DFT results

Task: estimate the HISS result for chalcopyrite ZnSiSb₂ (remark: doubtful).
Answer: CBM effective mass 0.45 m_e

Q: What does rVV10 give for N₂SeS₂O₂ (space group C2/c, #15) (at p = 0.5 GPa)?
A: The lowest q = 0 optical phonon frequency ν_opt (minus sign if imaginary) is 43.02 cm^-1.

Task: estimate the PET-MAD-S 1.6 (machine-learned potential) result for HgPbF₆ (space group R-3, #148).
Answer: formation energy from the elements -1.92 eV/atom

Q: What does rVV10 give for SnMoS₄ (space group R3m, #160)?
A: The average volume per atom is 20.8 Å^3/atom.